Calculated properties

Calculations on Bi2AlFeO6 [R3] with GGA-PBE (remark: doubtful) yield an electron effective mass m* of 8.00 m_e.
Calculations on In4Ga2P3As3 [Cm] with LDA (remark: doubtful: the gap is so narrow that the bands may be inverted) yield an electron effective mass m* of 0.02 m_e.
With PW91, we obtain for Sr2ZrSnO6 [P4/m] an electron effective mass m* of 0.44 m_e.
With GGA-PBE, we obtain for orthorhombic Pb2TiHfO6 [Pmm2] (remark: doubtful) an electron effective mass m* of 1.20 m_e.
Calculations on trigonal InGa3N4 [P3m1] with GGA-PBEsol yield an electron effective mass m* of 0.11 m_e.
With r²SCAN, we obtain for tetragonal Ba2ScTaO6 [P4/mmm] (ε_biax = -3.6% in the (001) plane, all other strains zero) (remark: doubtful) an electron effective mass m* of 0.44 m_e.
With LDA, we obtain for gamma-gallium(II) selenide [R3m] (ε_biax = +1.2% in the (0001) plane) an electron effective mass m* of 0.08 m_e. Experiment gives unstrained GaSe (phase not stated) an electron mass of 1.6 m_e (along c, indirect-gap conduction band minimum).
With SCAN, we obtain for a freestanding sheet of tungsten telluride an electron effective mass m* of 0.28 m_e.
Calculations on BiNbO4 [P-4m2] with r²SCAN (remark: doubtful) yield an electron effective mass m* of 0.73 m_e.
Calculations on tetragonal SrCaPbTiO6 [I-4] (ε_biax = -0.75% in the (001) plane) with GGA-PBEsol yield an electron effective mass m* of 0.42 m_e.
Calculations on GeSiO4 [P21/c] with GGA-PBEsol yield an electron effective mass m* of 0.36 m_e.
Calculations on triclinic LiAgCO3 [P1] (P1 ordered phase, 67% dissimilar pairs) with PBEsol+D3 (remark: doubtful: it relaxed to a cell whose proportions differ from the given one's by over 8%) yield an electron effective mass m* of 0.88 m_e.
Calculations on a freestanding sheet of GeBi2Te4 with GGA-PBE yield an electron effective mass m* of 0.09 m_e.
With GGA-PBEsol, we obtain for PbZrO2Se [P4/mmm] (at 7.5 GPa) an electron effective mass m* of 0.12 m_e.
Calculations on vacancy-ordered double perovskite rubidium hexabromostannate [Fm-3m] (ε_biax = -2.25% in the (001) plane) with GLLB-SC yield an electron effective mass m* of 0.39 m_e.
With GGA-PBEsol, we obtain for monoclinic Si5GeN8 [Pm] (ε_[100] = +1.5%, uniaxial) (remark: doubtful) an electron effective mass m* of 0.46 m_e.
Calculations on rhombohedral SrBi2TiO6 [R32] with GGA-PBEsol yield an electron effective mass m* of 0.84 m_e.
With LDA (VWN), we obtain for BaHI [P4/nmm] (+3.38% shear strain between [100] and [001]) an electron effective mass m* of 0.45 m_e.
Calculations on trigonal CdZnS2 [P3m1] (ε_biax = +2.4% in the (10-10) plane, all other strains zero) with r²SCAN yield an electron effective mass m* of 0.17 m_e.
With GGA-PBE, we obtain for tetragonal BST50 [P4/mmm] (same cell size and shape as BaSrHf2O6) an electron effective mass m* of 0.65 m_e.
With GFN1-xTB (tight binding), we obtain for W2Mo2S7Se [Pm] (-2.4% biaxial strain in the (001) plane, other dimensions held) (remark: doubtful: it relaxed to a cell whose proportions differ from the given one's by over 8%) an electron effective mass m* of 0.95 m_e.
With PBE+D3, we obtain for monoclinic Al10P8SbAs [Pm] (same cell size and shape as Ga10P8SbAs) (remark: doubtful) an electron effective mass m* of 0.32 m_e.
With GGA-PBEsol, we obtain for monoclinic TiSi2O6 [C2] (ε_biax = -0.5% in the (100) plane) (remark: doubtful) an electron effective mass m* of 6.05 m_e.
Calculations on trigonal AlGa5As6 [P31m] with GGA-PBEsol yield an electron effective mass m* of 0.05 m_e.